AuCu7O4 (space group P2/m) by DFT (r2SCAN) (remark: doubtful) → ⟨d$_{NN}$⟩ (Au site, 2-fold coordination) 2.057 Å